DFT results

Calculations on MnCu₄Au₅ in P4/mmm with DFT-r2SCAN yield an imaginary dielectric function ε2 (interband only) at 0.5 eV of 65, an imaginary dielectric function ε2 (interband only) at 0.75 eV of 28, an imaginary dielectric function ε2 (interband only) at 1 eV of 15, an imaginary dielectric function ε2 (interband only) at 1.25 eV of 7.7, an imaginary dielectric function ε2 (interband only) at 1.5 eV of 5.7 and an imaginary dielectric function ε2 (interband only) at 2 eV of 7.4.

Calculations on Mn₂SnS₄ in Imma with r2SCAN+SOC yield a magnetocrystalline anisotropy K of 0.12 MJ/m³ and a magnetocrystalline energy of 0.055 meV per magnetic atom.

With DFT-r2SCAN, we obtain for Y₂TaPt₄Ga₃ in P-4m2 an elastic shear modulus of 31.0 GPa, a modulus of elasticity of 87.1 GPa, a Poisson's ratio of 0.40, a ρ of 12 g/cm³, a bulk modulus B of 149 GPa and a universal anisotropic index of 2.5.

With DFT-r2SCAN, we obtain for Y₃MgIr₂PtZn₂ in Amm2 a formation energy of -0.83 eV atom⁻¹.